Gd3O4 in Pnma by r²SCAN => magnetization M 0.00 μB per atom